Simulation summary

Task: estimate the r²SCAN result for RuGa₂(111) surface (Fddd) (Ga-terminated, with Ga and Ru beneath).
Answer: outward shift δz of outer Ga atoms with respect to mid-slab -0.19 angstrom

Q: What does r²SCAN give for tantalum hemicarbide(101) surface (Pnma) (Ta-terminated, with Ta and Ta beneath)?
A: The outward shift δz of outer Ta atoms with respect to mid-slab is -0.13 angstrom.

Q: What does r²SCAN give for SrAu₃In₃(121) surface (Pmmn) (In-terminated, with 2 Au beneath)?
A: The outward shift δz of outer In atoms with respect to mid-slab is 0.14 angstrom.

Task: estimate the r²SCAN result for tetragonal Ruddlesden-Popper Sr₃Hf₂O₇(110) surface (terminated by a half-occupied layer of O, with Sr₃Hf₂O₃ beneath).
Answer: outward shift δz of outer O atoms with respect to mid-slab -0.52 angstrom